Task: estimate the HSE06 hybrid DFT result for the P_Si–H complex near the interface between SiO2 and the polar faces of 4H-SiC (0.8 Å deep in 4H-SiC, interface 1, Si-face (0001) 4H-SiC/SiO2) (remark: one site in one model; its depth differs with its charge).
Answer: M_tot (spin) for charge state 0 0.00 Bohr magnetons

Q: What does HSE06 hybrid DFT give for interstitial O near the interfaces of HfO2 on an interfacial SiO2 layer on Si(001) (1.6 Å into the amorphous HfO2 from interface 2, the first interface of SiO2 with HfO2, bonded to 4 Hf at charge -2) (remark: one site in one model)?
A: The M_tot (spin) for charge state -2 is 0.00 Bohr magnetons, the distance from the O atom to its nearest bonded neighbor, Hf, in the -2 charge state is 2.028 Å and the atomic charge of O in the intrinsic atomic orbital basis, charge state -2 is -0.81 e.